crystal; system; theory; remark; ¹³⁷Ba nuclear quadrupole coupling constant [MHz]
m-HfO2; complex of a Ta atom occupying a Hf lattice site and a Ba atom occupying a Hf lattice site (TaHf–BaHf), charge -2, spin 1/2, about C1 symmetry, nucleus: Ba with 7 O at 2.36 to 2.59 Å, part of the defect, 3.35 Å from the atom with the most spin; PBEsol on HSE06 geometries; the sign means little, as η is near 1; -82.4